Q: What does MN12-SX give for rhombohedral ordered GaTe0.5S0.5 (R3m, No. 160) (at 2 gigapascals)?
A: The calculated E_g is 1.31 eV.

Q: What does r2SCAN+rVV10 give for orthorhombic SrAu2InSn (Imm2, No. 44)?
A: The calculated E_g is 0.00 eV.

Q: What does PBEsol+SOC give for tetragonal RuIr3 (P4/mmm, No. 123) (at the lattice parameters of FeIr3)?
A: The calculated E_g is 0.00 eV.

Q: What does GW (G0W0 from HSE06) give for BeH2 (I-42d) (-2.4% uniaxial strain along [100])?
A: The calculated E_g is 7.67 eV.